Simulation summary

Task: estimate the GAM result for a neutral vacant Rh site in Rh₂Ti₂Y (space group I4/mmm, #139) (pure-element reservoirs, 25-atom supercell) (remark: doubtful: it includes the strain energy of another functional's geometry).
Answer: defect formation energy 2.5 eV